| Crystal | Space group | Case | Theory | Remark | Result |
|---|---|---|---|---|---|
| Rb3Nb(O2)4 | I-42m | hole transport | HSE06 with spin–orbit coupling | The holes are so heavy that they may hop rather than move in bands, which the calculation assumes | Seebeck coefficient at 300 K (doping 1e+18 per cm³) 747 μV/K; Seebeck coefficient at 300 K (doping 1e+19 per cm³) 549 μV/K; Seebeck coefficient at 300 K (doping 1e+20 per cm³) 350 μV/K; Seebeck coefficient at 300 K (doping 1e+21 per cm³) 153 μV/K |
| SrAl4O7 | C2/c | electron transport | HSE06 with spin–orbit coupling | - | Seebeck coefficient at 300 K (doping 1e+18 per cm³) -386 μV/K; Seebeck coefficient at 300 K (doping 1e+19 per cm³) -196 μV/K; Seebeck coefficient at 300 K (doping 1e+20 per cm³) -60 μV/K |
| CuAu-ordered Ga2AsP | P-4m2 | electron transport | r2SCAN with spin–orbit coupling | - | Seebeck coefficient at 300 K (doping 1e+18 per cm³) -420 μV/K; Seebeck coefficient at 300 K (doping 1e+19 per cm³) -240 μV/K; Seebeck coefficient at 300 K (doping 1e+20 per cm³) -134 μV/K; Seebeck coefficient at 300 K (doping 1e+21 per cm³) -46 μV/K |
| AlGeO3 | P-31m | holes | HSE06 with spin–orbit coupling | - | Seebeck coefficient at 300 K (doping 1e+18 per cm³) 478 μV/K; Seebeck coefficient at 300 K (doping 1e+19 per cm³) 284 μV/K; Seebeck coefficient at 300 K (doping 1e+20 per cm³) 117 μV/K; Seebeck coefficient at 300 K (doping 1e+21 per cm³) 51 μV/K |